First-principles data

Compound; Symmetry; Functional; Remark; ω_max(Γ) [1/cm]
RhCo; I4₁/amd, #141; PET-OMat-S (machine-learned potential); without LO-TO splitting; 237
CdSbO₂F; P2₁/m, #11; SevenNet-0+D3(BJ) (machine-learned potential); without LO-TO splitting; 618
Nb₆VPt; I4/mmm, #139; PET-OMAD-S (machine-learned potential); without LO-TO splitting; 228
Mg₂Zn₃Ga₄; Fmmm, #69; PBEsol; without LO-TO splitting; 269